DFT results

Q: What does r²SCAN give for UCrGa2 in P21/m?
A: The average partial charge on uranium by Bader partitioning is 0.88 e, the average partial charge on chromium by Bader partitioning is -0.01 e and the average partial charge on gallium by Bader partitioning is -0.43 e.

Q: What does r²SCAN give for Sc4Ru2CuSn in R-3m, rhombohedral?
A: The enthalpy of formation is -0.5 eV per atom.